Simulation summary

trigonal LuAlSi₂ (P3̄m1, trigonal) by SevenNet-l3i5 (machine-learned potential) → elastic stiffness coefficient c44 31.27 GPa, Hill-averaged Poisson ratio 0.409, polycrystalline longitudinal elastic wave velocity vl 4.373 km/s, vt (polycrystal) 1.714 km/s, Debye temperature from elastic constants 216.1 K
tetragonal ZrTi₂Al₂ (P4/mbm, tetragonal) by MACE-MPA-0 (machine-learned potential) (remark: without LO-TO splitting) → highest phonon wavenumber at q = 0 (without LO–TO splitting) 363 cm-1
monoclinic MgZn₂SbAs (C2/m, monoclinic) by LDA (remark: doubtful: it includes the strain energy of another functional's geometry) → E_form -0.17 eV/atom
orthorhombic MgTiCu₄ (Cmmm, orthorhombic), constrained to the MgTiAu₄ lattice by r2SCAN+SOC → near-Fermi-level density of states (DOS, window half-width ≈ 0.2 eV) 0.523 states/eV per atom
tetragonal AgLaSn (P4/nmm, tetragonal) by r2SCAN → density 7.405 g cm⁻³, average nearest-neighbour interatomic distance 3.045 Å, a-axis length 4.714 Å, c lattice constant 7.376 Å, average nearest-neighbor distance at the 12-coordinate Ag site 3.175 Å
Ca3SnS4 (P4/mmm) by r2SCAN → volume per atom 23.6 Å3/atom
orthorhombic HfSn₂GeO₈ (Pmmm, orthorhombic) by PBEsol → volume per atom 11.6 Å3/atom
tetragonal potassium tellurate (I4/mmm, tetragonal) by r2SCAN → reciprocal of the direction-averaged inverse hole effective mass 2.209 m_0
Ta2Mo2CN (Pm) by HSE06 (remark: doubtful: it includes the strain energy of another functional's geometry) → E_form -0.48 eV/atom
L12 CrNi₃ by PBEsol+SOC → near-Fermi-level density of states (DOS, window half-width ≈ 0.4 eV) 1.277 states/eV per atom, maximum spin magnetic moment on a single atom 2.150 Bohr magnetons, maximum absolute local orbital moment 0.012 Bohr magnetons
zincblende zinc selenide (F4̄3m, cubic), +3% [111] uniaxial strain, lateral dimensions fixed by HSE06 → calculated minimum vertical band gap 2.231 eV [experiment: ZnSe (F-43m): band gap 2.7 eV (p-type)]
Li2In2TeSe3 (C2) by r2SCAN (remark: without LO-TO splitting) → highest phonon wavenumber at q = 0 (without LO–TO splitting) 336 cm-1